Computed values

isolated slab with 6 metal-atom layers built from bulk P21/c HfO₂ in the (1̄11) orientation, bare, defects per 44 Å²: 1 Be on Hf and 1 V_O, dopant position: cation layer 1 (surface) by r2SCAN on r2SCAN+rVV10 geometries (remark: the same calculation in r2SCAN+rVV10 missed its lab check) → segregation energy from the film's middle (negative if favorable) -2.101 eV per Be